Computed values

With r²SCAN+rVV10, we obtain for RbK2InCl4 (P2/m) an electrons per atom (filled shells, Rb 4p) of 6.0, a band centre from the valence band top (filled shells, Rb 4p) of -9.69 eV, an electrons per atom (filled shells, K 3p) of 6.0, a band centre from the valence band top (filled shells, K 3p) of -12.37 eV, an electrons per atom (filled shells, In 5s) of 1.9 and a band centre from the valence band top (filled shells, In 5s) of -1.95 eV.